Formula & Space group & Theory & Remark & Result \\
\hline
Zn3Cd3Te4Se2 & Cm & PBEsol & - & reciprocal of the direction-averaged inverse hole effective mass 0.142 m₀ \\
CdKRbCsF5 & Imm2 & PBEsol & doubtful & reciprocal of the direction-averaged inverse hole effective mass 1.962 m₀ \\
Al5As4Bi & I-4 & PBEsol & - & reciprocal of the direction-averaged inverse hole effective mass 0.199 m₀ \\
ScNa2SbSe4 & P2/m & r²SCAN & doubtful & reciprocal of the direction-averaged inverse hole effective mass 0.361 m₀ \\
Ga3AlCa4O10 & C2 & N12 & doubtful & reciprocal of the direction-averaged inverse hole effective mass 1.384 m₀ \\
Zr4S3OH4Br4 & R3m & HSE06+D3 & - & reciprocal of the direction-averaged inverse hole effective mass 1.056 m₀; E_mix (ref. ZrSHBr and ZrOHBr, both R3m) 4.136 meV per atom \\
Sn3Cl8 & P2_1/c & rVV10 & - & reciprocal of the direction-averaged inverse hole effective mass 1.476 m₀ \\
Mg2SeTe & P4/mmm & r²SCAN+SOC & - & reciprocal of the direction-averaged inverse hole effective mass 0.352 m₀ \\